Computed values

tetragonal K₂Li₂SeTe in No. 99, uniaxial strain ∥ [110]: +1.2% by mBEEF → calculated band gap 3.3 eV
orthorhombic PbCd₃Se₂Te₂ in No. 38 by GW (G₀W₀@HSE06) → calculated band gap 1.9 eV